Compound	Space group	System	Functional	Remark	Result
polar orthorhombic Hf₀.₅Zr₀.₅O₂ (space group 29) with cation-site Sr at 3.12% and compensating O vacancies on 1.56% of the O sublattice	-	(111) film at 0% biaxial strain, one quasi-random Zr16Hf15SrO63 cell, uniform polarization reversal with oxygen crossing the cation planes, through Pbcm	r2SCAN	the same calculation in r2SCAN+rVV10 missed its lab check; real films switch at far lower fields	intrinsic coercive field from the path's steepest slope (forward) 18.3 MV/cm; intrinsic coercive field from the path's steepest slope (backward) 17.2 MV/cm
GaSb	F-43m, No. 216	lattice Ga atom given an initial recoil energy, bonded to 4 Sb, 144-atom cell at 0 K, kicked about 3° off [-1-1-1], 68° from pointing at a bonded neighbour, on a line that passes 2.3 Å from the Sb atom 4.5 Å ahead	r2SCAN molecular dynamics	not checked against measurements; from the kinematics of one head-on collision with a free atom	minimum H ion energy to give the threshold recoil (for any lasting damage) 107 eV; minimum He ion energy to give the threshold recoil (for any lasting damage) 29.4 eV; minimum B ion energy to give the threshold recoil (for any lasting damage) 13.0 eV; minimum F ion energy to give the threshold recoil (for any lasting damage) 8.97 eV; minimum Ar ion energy to give the threshold recoil (for any lasting damage) 6.52 eV; minimum As ion energy to give the threshold recoil (for any lasting damage) 6.05 eV
corundum (Al₂O₃)	-	Nb_{Al}, charge 0, spin 1, about C3 symmetry, nucleus: Al with 6 O at 1.84 to 1.98 Å, 3.57 Å from the atom with the most spin, mean of 3 alike	DD-PBE0 on HSE06 geometries	the isotropic part lacks core polarization	isotropic ²⁷Al hyperfine coupling a 7.41 MHz; axial ²⁷Al hyperfine coupling b (A∥ = a + 2b) 0.69 MHz
Mo(100) + 7.6 H/nm² (adsorbed on the bare surface)	-	reaction H(g) → H(surface), 0.79 nm² cell	RPBE//r2SCAN+rVV10	r2SCAN+rVV10 missed its lab check; r2SCAN+rVV10's magnetism here may be an artefact	mean reaction energy (from zero up to this coverage) -2.81 eV
MgO	Fm-3m, No. 225	nearest-neighbor Na_{Mg}–V_{O} pair, charge 0, spin 1/2, about C4v symmetry, nucleus: O with 6 Mg at 2.09 to 2.13 Å, 2.09 Å from the atom with the most spin, mean of 4 alike	PBEsol on HSE06 geometries	-	isotropic ¹⁷O hyperfine coupling a -18.0 MHz; axial ¹⁷O hyperfine coupling b (A∥ = a + 2b) -3.14 MHz; net spin on the atom (in its Voronoi cell) 0.023 electrons
bixbyite In₂O₃	-	nearest-neighbor Hf_{In}–Mg_{In} pair, charge +1, spin 1/2, on the In site with 6 O at a mean 2.18 Å and the In site with 6 O at a mean 2.19 Å, about C1 symmetry, nucleus: O with 4 In at 2.13 to 2.32 Å, 2.66 Å from the atom with the most spin	HSE06	-	principal ¹⁷O hyperfine value (smallest in size) 3.37 MHz; principal ¹⁷O hyperfine value (middle in size) 3.79 MHz; principal ¹⁷O hyperfine value (largest in size) -57.2 MHz; core-polarization part of the isotropic ¹⁷O hyperfine coupling 17.6 MHz
2H-AlN	-	Os_{Al}, charge +3, spin 1, about C3v symmetry, nucleus: Al with 4 N at 1.85 to 2.00 Å, 3.21 Å from the atom with the most spin, mean of 6 alike	HSE06	-	quadrupole coupling eQVzz/h of ²⁷Al 12.3 MHz; field-gradient asymmetry η 0.31; net spin on the atom (in its Voronoi cell) 0.010 electrons; net s spin on the atom (in its PAW sphere) 0.001 electrons; net p spin on the atom (in its PAW sphere) 0.005 electrons; net d spin on the atom (in its PAW sphere) 0.002 electrons
Al(CH₃)₂Cl adsorbed on the ZrAl₃(110) surface, D0₂₃ structure, Al-terminated	-	-	rev-vdW-DF2	this method missed its lab check on binding energies; some starts fell apart, so it may be short-lived	harmonic free energy of adsorption at 10 Pa (200 °C) -0.09 eV; harmonic free energy of adsorption at 10 Pa (300 °C) 0.18 eV; harmonic free energy of adsorption at 10 Pa (400 °C) 0.46 eV
α-cristobalite SiO₂(101) with a single-silanol density of 4.9 nm⁻²	-	gain peak (mostly the O-H stretch of hydrogen-bonded OH bonded to Si) in the infrared difference spectrum (after less before, reacting groups only, field normal to the surface, 20 cm-1 line width) of the step O-Hf(C5H5)(OH)2* + H2O → O-Hf(OH)3* + CpH (earlier: HfCp(NMe2)3 binds at O-H and loses NMe2 as HNMe2, then H2O replaces the grafted group's NMe2 with OH, releasing HNMe2 (twice)), 1.6 nm² cell	r2SCAN+rVV10	not checked against measurements; the product may have lower forms	infrared intensity gained (per cell, as that of one line of the same height) 440 km/mol
amorphous In-Ga-Zn-O (In:Ga:Zn = 2:1:2)	-	14 Ga atoms, defect-free, quenched sample 7	r2SCAN	not checked against measurements; a learned potential made the glass	mean initial-state Ga 1s binding-energy shift (of the 7 bonded to 4 O, relative to the mean of all) -0.01 eV; mean initial-state Ga 1s binding-energy shift (of the 7 bonded to 5 O, relative to the mean of all) 0.01 eV
SiO₂ on Si₀.₇₅Ge₀.₂₅(110) biaxially strained to the Si lattice constant	-	Si atom (bonded to 4 O at 1.59 to 1.63 Å; 3.4 Å from the defect's centre; 2.5 Å into the amorphous SiO2 from the interface) at interstitial H (charge -1; 0.1 Å into the Si0.75Ge0.25 from the interface) in a stack	PBEsol ΔSCF on HSE06 geometries	atoms' shifts narrowly missed their lab check; one small model of the interface; the frozen core made Si's shifts 12% too large in test molecules	core-level Si 2p binding-energy shift (relative to the same atom without the defect) -0.65 eV; initial-state part of the Si 2p shift (relative to the same atom without the defect) -0.62 eV; final-state (screening) part of the Si 2p shift (relative to the same atom without the defect) -0.03 eV
Mo₂C	Pbcn, No. 60	Nb_{Mo}, rich limits set by the pure elements or spontaneous vacancies, ignoring other compounds	r2SCAN	not checked against measurements	solution energy (Mo-rich, Nb from bulk Nb) -0.80 eV; solution energy (C-rich, Nb from bulk Nb) -1.05 eV
dissociation SiH₂I₂* → SiHI₂* + H* on the mixed Ru/Si-terminated RuSi(110) surface (CsCl structure) precovered with 6.2 CO per nm²	-	0.97 nm² cell	harmonic transition-state theory on optB88-vdW//rev-vdW-DF2	the same calculation in rev-vdW-DF2 missed its lab check on clean surfaces' barriers; it may split as it lands	log10 of the forward rate constant in s⁻¹ (200 °C) 7.5; log10 of the forward rate constant in s⁻¹ (300 °C) 8.4; log10 of the forward rate constant in s⁻¹ (400 °C) 9.1
tetragonal (P42/nmc) HfO₂ co-doped with 12.5 at.% Sc and 6.25 at.% W (cation basis)	-	stress-free, one quasi-random Hf26Sc4W2O64 cell	r2SCAN	not checked against measurements; the tetragonal cell is distorted, and is tetragonal only on average	shortest edge of the pseudocubic cell 5.054 Å; middle edge of the pseudocubic cell 5.081 Å; longest edge of the pseudocubic cell 5.184 Å
Nb	Im-3m, No. 229	cleavage fracture along a (110) sheet of H_i defects, 3.24 H per nm² or 1 per 4 primitive cells of the plane, neutral cell, cut between atomic planes 2.34 Å apart	RPBE on rescaled r2SCAN geometries	-	change in the relaxed work of separation per H atom (its segregation energy from the crystal to the new surface, negative if it embrittles) -0.52 eV; relative change in the relaxed work of separation (from the pure crystal's) -6.8 %
a shorted capacitor of wurtzite Al0.67Sc0.33N (0001) between VN(001) electrodes	-	8 cation planes thick, ordered alloy with zigzag chains of the rarer cation, rock-salt VN strained to fit the film, abrupt single-domain model, at the interface that the polarization points away from	r2SCAN+rVV10	not checked against measurements	areal density of contacts from the film's N to the electrode's V 9.6 per nm²; shortest length of contacts from the film's N to the electrode's V 1.92 Å; mean length of contacts from the film's N to the electrode's V 2.11 Å; areal density of contacts from the film's Sc to the electrode's N 3.6 per nm²; shortest length of contacts from the film's Sc to the electrode's N 2.34 Å; mean length of contacts from the film's Sc to the electrode's N 2.41 Å